Calculations on a Cl atom (in Cl4W; bonded to W, and to 2 Co of the surface; Cl-W 2.40 Å, Cl-surface Co 2.53 to 2.61 Å) of reacted WCl6 (split into Cl4W (on Co) and 2 × Cl (on Co)) on bare Co(0001) slab (adsorbate coverage of 1.19 per nm²) with PBEsol ΔSCF on r²SCAN+rVV10 geometries (remark: its lab check passed, but had no case like this; other products may be lower) yield a Cl 2p3/2 core-level binding energy (CLBE, Fermi-level reference, aligned to one measured peak) of 198.92 eV.